Calculations on an S atom (bonded to 4 F, and to 2 Si of the surface) of intact adsorbed SF4 on bare Si(100) p(2×2) surface with tilted dimers (adsorption density 0.85 nm⁻²) with r2SCAN on r2SCAN+rVV10 geometries (remark: at best metastable, as a reacted form is lower) yield a Bader charge of S (ground state) of 1.65 e.
Calculations on S_N at the (0001) extrinsic stacking fault in GaN [No. 186] (defect charge of +1) with r2SCAN yield a Bader charge of S (on the site nearest the fault plane) of -1.04 e, a distance from S to its nearest atom (on the site nearest the fault plane) of 2.249 Å, a Bader charge of S (far from the fault) of -1.06 e and a distance from S to its nearest atom (far from the fault) of 2.252 Å.